Task: estimate the HSE06 result for the scandium vanadium oxide Sc₂V₃O₈ (space group C2/m).
Answer: theoretical smallest valence-to-conduction band separation at the same k-point 2.15 eV, density 4.37 g cm⁻³ and energy above the convex hull of competing phases 6 meV per atom